Computed values

amorphous Ga-Zn oxide (Ga:Zn = 2:1), O atom (bonded to 2 Ga and 1 Zn; 2.77 Å from the defect) at interstitial H (charge -1; as a hydroxyl; nearest metals Zn at 2.3 Å, Ga at 2.4 Å, Zn at 2.9 Å, Ga at 2.9 Å and Ga at 3.1 Å); r2SCAN (remark: not checked against measurements; a learned potential made the glass; metals trap two of the electrons; includes a lasting rearrangement of the glass; without the cell's charged background, about 0.2 eV higher per unit of positive charge; with the core hole its sign may differ); initial-state O 1s binding-energy shift (relative to its element's mean in the defect-free film): -0.24 eV; initial-state O 1s binding-energy shift (relative to the same atom without the defect): -0.28 eV
α-quartz SiO2(10-10) surface with 7.6 vicinal Si-OH groups per nm², etch step (*O)SiF3 + HF(g) → *OH + SiF4(g) (HF breaking the last Si-O back bond; once the site has reacted with 2 HF), 1.31 nm² cell; transition-state theory on HSE06-D3(BJ)//r2SCAN+rVV10 (remark: r2SCAN+rVV10 missed its lab check on barriers); log10 of the rate of crossing the barrier in s⁻¹ (from the gas at 1 Torr, per free site, 25 °C): -10.8; log10 of the rate of crossing the barrier in s⁻¹ (from the gas at 1 Torr, per free site, 250 °C): -5.3; log10 of the rate of crossing the barrier in s⁻¹ (from the gas at 1 Torr, per free site, 600 °C): -2.4; log10 of the rate constant of crossing the barrier in s⁻¹ (from the adsorbed state, 25 °C): -9.0; log10 of the rate constant of crossing the barrier in s⁻¹ (from the adsorbed state, 250 °C): 0.1; log10 of the rate constant of crossing the barrier in s⁻¹ (from the adsorbed state, 600 °C): 4.9
clean TiN(100) slab, C atom (bonded to H and C, and to Ti of the surface; one of 2 alike) of intact adsorbed C2H2, coverage 0.86 per nm²; RPBE ΔSCF on r2SCAN+rVV10 geometries (remark: its lab check passed, but had no case like this); core-level C 1s binding energy (from the Fermi level, calibrated to one measured line): 282.35 eV
MoSi2 in I4/mmm, cleavage through a sheet of Se on Si sites in the (001) plane, C11b structure, 2.44 Se per nm² or 1 per 4 primitive cells of the plane, neutral cell, cut between atomic planes 1.33 Å apart, with Si outermost on both sides; r2SCAN; traction (at a rigid opening of 2.2 Å): 3.92 GPa
short-circuited Mo(110)/Pca2_1-HfO2(001)/Mo(110) heterostructure, 8 cation planes thick, bcc Mo strained to fit the film, abrupt single-domain model, polarization counted from cubic fluorite, with 1/2 O added and 1/2 H added for each outermost cation at its top interface, polarized away from the top interface; RPBE on r2SCAN+rVV10 geometries (remark: not checked against measurements); out-of-plane electric field in the film (negative if it opposes the polarization): 2.3 MV/cm
elementary step Rh(hfac)(CO)2* → Rh(CF3C(O)CC(CF3)O)(CO)2* + H* on O-precovered Rh(111) (7.6 O/nm²), 1.57 nm² cell, hfac: hexafluoroacetylacetonate; rev-vdW-DF2 (remark: this method missed its lab check on clean surfaces' barriers; the layer rearranges into a higher form than its reference, and a lower one may exist; the layer has a lower arrangement that the search missed; the barrier may be too high, as the path starts above the reactants' lowest state; the surface itself rearranges; the search may have missed a lower arrangement of the layer); activation barrier from the adsorbed reactant: 2.51 eV
near-interface C_O in a-SiO2/a-InGaZnO4 (model 2), 1.9 Å into the amorphous InGaZnO4 from interface 1; HSE06 (remark: one site in one model; one charge is only metastable; the glass itself may hold the carrier; includes a wider rearrangement of the stack; an unsure charge correction; this method missed its lab check); transition level above valence band of amorphous InGaZnO4 (+6/+4): 3.41 eV
(111) crystal plane of beta-phase PbF2, as a surface, ligand transfer F* + SiCl2(CH3)2 → Cl* + SiFCl(CH3)2, which hands Cl to a top Pb atom (originally bonded to 7 F), 1.35 nm² cell; r2SCAN+rVV10 (remark: not checked against measurements); energy of the most strongly bound state found (relative to the separated reactants): -1.58 eV
third transition state in the aqueous oxidation of the Si-H bond of SiH(NH2)2-H (a cluster model of hydrogen-rich nitride or polysilazane) by H2O2, 3 further explicit waters, etchant at 1 mol/L, multistep oxidation; at this point: Si-O forms and H transfer; B3LYP-D4/C-PCM; Si-H distance (bond to the leaving group): 1.503 Å; magnitude of the imaginary frequency: 78 cm-1; Si-O distance (forming bond): 2.749 Å; angle between the forming bond and the bond to the leaving group: 76 degrees
single Mg adatom at a close-packed step of V(110); RPBE (remark: the same calculation in r2SCAN+rVV10 missed its lab check on barriers); hopping barrier on the upper terrace: 0.042 eV; hopping barrier along the step's foot: 0.071 eV; barrier for descending the step by a hop, from its upper edge: 0.736 eV; Ehrlich-Schwoebel barrier by a hop (descent saddle less terrace saddle): 0.694 eV; barrier for descending the step by exchange, from its upper edge: 0.780 eV; Ehrlich-Schwoebel barrier by exchange (descent saddle less terrace saddle): 0.738 eV
the reaction Ni(CH2CHCH2)2(g) + 17/2 O2(g) → Ni(s) + 6 CO2(g) + 5 H2O(g); ωB97M(2) with measured sublimation enthalpies (remark: the same calculation in ωB97M-V missed its lab check); reaction enthalpy at 298 K: -37.20 eV
amorphous In-Ga-Zn oxide (In:Ga:Zn = 4:1:1), O atom (bonded to 4 In; 2.80 Å from the defect) at an O vacancy (charge 0; the missing O was bonded to 4 In; nearest metals In at 1.8 Å, In at 2.0 Å, In at 2.4 Å, In at 2.7 Å and In at 3.6 Å); LAK on r2SCAN geometries (remark: such values missed their lab check; a learned potential made the glass; it may ionize in a larger cell); quadrupole coupling C_Q of ¹⁷O: -3.67 MHz
bixbyite In2O3 in Ia-3, N on O's site next to N on O's site, charge +1, C2 symmetry; HSE06 at r2SCAN's lattice; bond length N-N (at the defect): 1.396 Å
zinc blende GaAs in F-43m, Mg_Ga-As_Ga complex, charge -1; r2SCAN; Bader charge of As (one atom 1.5 Å from the defect's centre): -0.77 e; Bader charge of As (one atom 2.0 Å from the defect's centre): 0.22 e; Bader charge of As (mean over 2 atoms 3.2 Å from the defect's centre): -0.58 e; Bader charge of As (mean over 2 atoms 3.3 Å from the defect's centre): -0.94 e; Bader charge of Ga (mean over 2 atoms 3.5 Å from the defect's centre): 0.66 e; Bader charge of As (one atom 4.4 Å from the defect's centre, the lower in value of 2 sorts there): -0.93 e
wurtzite ZnO in P63mc, Ag on Zn's site next to In on Zn's site, charge +1, spin 1/2, about C1 symmetry, nucleus: Zn with 4 O at 1.95 to 1.99 Å, 3.05 Å from the atom with the most spin; DD-PBE0 on HSE06 geometries; net spin on the atom (in its Voronoi cell): 0.005 electrons
the aqueous cleavage of the Si-H bond of Si(SiH3)3-H (a cluster model of silicon) by OH⁻, 1 further explicit water, etchant at 1 mol/L, associative path; LC-ωPBE-D3(BJ)/SMD//B3LYP-D4 (remark: this method missed its lab check; the change with temperature is unreliable; with so few waters the barrier may be far off); log10 of the Eyring rate per bond in s⁻¹ (80 °C, 1 mol/L of etchant): 3.1